RbFeScF6 (space group C2) was studied in r2SCAN+U, where its nearest-neighbour bond length d(Sc–F) equals 2.01 Å, its nearest-neighbour bond length d(Fe–F) equals 2.07 Å and its nearest-neighbour bond length d(Rb–F) equals 2.82 Å.